PBEsol gives Cl diffusion along the coincidence interface of Ir(111) with N-terminated wurtzite AlN(000-1) (4:3 coincidence cell, rotation angle 30°, AlN strained by 1% and 1%) (remark: the same calculation in r2SCAN missed its lab check; an idealized interface) a diffusion barrier of the Cl interstitial or interstitialcy along [-101] of 1.50 eV and a diffusion barrier of the Cl interstitial or interstitialcy along [1-21] of 1.50 eV.